First-principles data

We ran DFT-LDA on a Te-for-S substitution (TeS) (site 2 of 3) in a sheet of HfPt₂S₃Se₃ (1/9 substitution) and found that its electron affinity (EA) is 4.8 eV.
We ran DFT (r2SCAN) on the (100) surface of tetragonal BaGaAlTe₄ [P4/nbm, no. 125] (4.2 Å thick layer) and found that its electron affinity (EA) is 3.3 eV.
When the (010) surface of double perovskite Ca₂AlTaO₆ (5.4 Å thick layer) is calculated with DFT (PBEsol), the electron affinity (EA) is 1.7 eV.
We ran DFT-LDA on the (112̄0) surface of trigonal ordered Al₀.₅Ga₀.₅N [P3m1, no. 156] (6.3 Å thick layer) and found that its electron affinity (EA) is 3.9 eV.
When the (110) surface of monoclinic RuSbAs [P2₁/c, no. 14] (12.4 Å thick layer) is calculated with hybrid DFT (HSE06), the electron affinity (EA) is 4.6 eV.
When a sheet of PdGeSe4 [P2/m] (2 layers) is calculated with HSE12s, the electron affinity (EA) is 5.5 eV.
We ran DFT (r2SCAN) on the (010) surface of orthorhombic MgCdHgS₃ [Imm2, no. 44] (10.3 Å thick layer) and found that its electron affinity (EA) is 4.3 eV.
When the (11-20) surface of SrNi2F6 [P-31m] (10.4 Å film) is calculated with WC, the electron affinity (EA) is 4.7 eV.